Calculated properties

At the r2SCAN with HSE06 band edges level, a Ce substitutional on In (Ce_In) in zinc indium gallium oxide ZnInGaO4 [R3m] (remark: further charges may be stable) shows a no. of unpaired e⁻ (charge +1) of 0.00 and a no. of unpaired e⁻ (charge 0) of 1. According to r2SCAN+U, the (10-14) surface of CaMn(BO3)2 [R-3] (ending in O over O and B) has an offset of occupied surface levels above the VB edge of 0.65 eV, a depth of empty surface states below the conduction band minimum of 0.90 eV and a direction-averaged surface stress (tensile positive) of 1.2 N/m. According to r2SCAN+rVV10, the (001) surface of HgZnTe2 [I-42d] (ending in Hg (out of HgZn) over 2 Te, from the bulk band edges) has an IP of 4.99 eV. At the r2SCAN level, an excess electron self-trapped as a small polaron in Ag3 P6 Si3 Sn2 [I-43m] (remark: no self-trapped carrier was found) shows a polaron stabilization energy of 0.00 eV. According to r2SCAN, the (110) facet of Ca-Pb compound CaPb3 [Pm-3m] (terminated by a half-occupied layer of Pb, with CaPb beneath) has an outward relaxation of surface Pb atoms relative to the slab center of -0.17 angstrom. At the HSE06 level, a N substitutional on O (N_O) in pyrochlore La2Zr2O7 (48f site at (0.42, 0.12, 0.12)) shows a triple donor level (2+/3+) above Ev of 1.90 eV and a triple donor level (2+/3+) below Ec of 3.70 eV. According to r2SCAN, Ge1 P4 Si1 Zn2(110) [I-4] (ZnGeP2-terminated, with ZnSiP2 beneath, from the bulk band edges) has an IP of 5.52 eV. According to r2SCAN, a neutral vacancy on the P sublattice (V_P) in hafnium copper phosphide HfCu2P2 [P-3m1] (at the P-rich extreme) has an E_f (unrelaxed) of 3.25 eV and a change in net magnetic moment of 0.0 μ_B. According to r2SCAN with HSE06 band edges, Mg on Sc's site in scheelite-type ScVO4 [I41/a] (in the growth that favours it most) has a formation energy for EF in the middle of the band gap of 1.02 eV. At the HSE06 level, the Mg-Sc pair (Mg_Hf–Sc_Hf) in ferroelectric orthorhombic HfO2 (remark: shallow levels aren't counted) shows a lowest stable q of -3 e. According to HSE06, the Al-Ga pair (Al_Ge–Ga_Ge) in rutile GeO2 has a total magnetic moment in charge state 0 of 2 μ_B, a total magnetic moment in charge state -1 of 1 μ_B and a total magnetic moment in charge state -2 of 0 μ_B. At the r2SCAN level, a neutral vacancy on the Sc sublattice (V_Sc) in Sc-Mn-Sn compound ScMn6Sn6 [P6/mmm] (at the Sc-rich extreme) shows a formation energy of 1.99 eV. At the HSE06 level, Ca2 O6 Sb1 Y1(01-12) [R-3] (CaO-terminated, with CaO beneath, from the bulk band edges) shows an IP of 5.83 eV. At the r2SCAN level, the (10-11) facet of Sr-Pd-Al compound SrPd3Al2 [P6/mmm] (terminated by a half-occupied layer of Pd, with Al beneath) shows an outward relaxation of surface Pd atoms relative to the slab center of -0.30 angstrom. At the r2SCAN level, L12 MnPt3(110) (terminated by a half-occupied layer of MnPt, with 2 Pt beneath) shows a workfunction of 4.84 eV. At the r2SCAN+U level, Ni1 O10 Te2 V2(101) [P-1] (O-terminated, with a half-occupied layer of Te and O beneath, from the bulk band edges) shows an IP of 6.74 eV.